Calculated properties

[r2SCAN+rVV10] bare Cu(111) surface, reaction AlHMe2 → AlMe2* + H* (dissociative adsorption), cell cross-section 0.88 nm² parallel to the surface (remark: this method missed its lab check on barriers; no saddle was found; the barrier from the intact adsorbed state is unknown): E_act, measured from the start of the reaction coordinate = 0.00 eV
[r²SCAN] m-HfO2, complex formed by a H interstitial and substitutional Ca on the Hf site (H_{i}–Ca_{Hf}), μ_tot(q = -2) = 1 μB, μ_tot(q = -3) = 0 μB, q = -2 in a metastable atomic configuration (remark: one charge is never the lowest (negative U); the pair isn't bound at some charges; the host also self-traps holes; such energies were too low in their lab check): vertical emission energy for recombination of a valence band hole with the defect in charge state -3 = 0.80 eV, vertical optical ionization energy, hole to the valence band, initial charge state -2 = 4.42 eV